First-principles data

Bi4Se2S3Te [Cm] was studied in DFT (LDA), where its directionally averaged hole effective mass (harmonic mean) equals 0.281 m0.
Within MACE-MPA-0 (machine-learned potential), a neutral missing zinc atom (V_Zn) (site 2 of 2) in CdZn2O3 [P63mc, no. 186] (36-atom cell, from the pure elements) is found to have a defect formation enthalpy ΔHf of 4.57 eV.
The (11-20) face of ordered In0.5Ga0.5Bi [P3m1, no. 156] (7.0 Å film) was studied in PBE+D3, where its VBM depth below vacuum equals 4.48 eV.
ordered In0.4Ga0.2Al0.4As [Cm, no. 8] was studied in PBE+D3, where its cell volume per atom equals 25.7 Å³ per atom.